When Pa3N4Se (space group P4/mmm) is calculated with r²SCAN, the shortest Pa–N bond length is 2.22 angstrom and the shortest Pa–Se bond length is 3.32 angstrom.
When Sr₃CuSb₂O₉ (space group C2/m) is calculated with r²SCAN, the shortest Cu–O bond length is 1.91 angstrom, the shortest Sb–O bond length is 1.93 angstrom and the shortest Sr–O bond length is 2.61 angstrom.
When Ge₂OF₅ (space group C2/m) is calculated with r²SCAN, the shortest Ge–F bond length is 1.76 angstrom and the shortest Ge–O bond length is 1.88 angstrom.
When BaIrO₃ (barium iridate) (space group Cmcm) is calculated with r²SCAN, the shortest Ir–O bond length is 2.00 angstrom and the shortest Ba–O bond length is 2.68 angstrom.
When SnAs₂Se₄ (space group Cmcm) is calculated with r²SCAN, the shortest As–Se bond length is 2.54 angstrom and the shortest Sn–Se bond length is 2.69 angstrom.
We ran r2SCAN+rVV10 on C₁₆H₁₉NO₂S (space group P-1) and found that its shortest H–N bond length is 1.02 angstrom, its shortest C–H bond length is 1.08 angstrom, its shortest C–C bond length is 1.38 angstrom and its shortest O–S bond length is 1.44 angstrom.
When Hf₃Pt₄Sb₄ (space group I-42m) is calculated with r²SCAN, the shortest Hf–Pt bond length is 2.67 angstrom and the shortest Pt–Sb bond length is 2.70 angstrom.
When ZrNb₄Mn₅ (space group P4/mmm) is calculated with r²SCAN, the shortest Nb–Mn bond length is 2.64 angstrom and the shortest Zr–Mn bond length is 2.95 angstrom.